Computed values

SiCl3CH2CHCH2* on the Ni-terminated δ-Ni2Si(100) surface (axes b < a < c)
functional: optB88-vdW//rev-vdW-DF2
remark: the same calculation in rev-vdW-DF2 missed its lab check on binding energies
harmonic free energy of adsorption at 10 Pa (200 °C): -0.28 eV
harmonic free energy of adsorption at 10 Pa (300 °C): 0.02 eV
harmonic free energy of adsorption at 10 Pa (400 °C): 0.32 eV

ionization equilibrium [Fe(C2H6O7P2)(H2O)5]⁺ ⇌ H⁺ + [Fe(C2H6O7P2)(OH)(H2O)3] + H2O in aqueous media, ligand, in any protonation state: 1-hydroxyethane-1,1-diphosphonate
functional: r²SCAN-D4/SMD//B3LYP-D4 with 12 explicit outer waters
remark: the same calculation in ωB97M-V/SMD missed its lab check; the method's mean absolute error on like measurements is 2.6 log units
pKa at 25 °C: 0.6